Task: estimate the r2SCAN+rVV10 result for interstitial H in CaYSbTe (P4/mmm).
Answer: binding energy of a single interstitial H atom -1.08 eV, ΔV_rel(H_i) 0.3 Å³ and M_tot(host cell + one H atom) − M_tot(host cell) 0.00 μ_B

Q: What does r2SCAN meta-GGA give for a H interstitial defect in monoclinic CrTi4N5 (No. 12)?
A: The binding energy of a single interstitial H atom is -2.32 eV, the ΔV_rel(H_i) is 4.2 Å³ and the M_tot(host cell + one H atom) − M_tot(host cell) is 0.00 μ_B.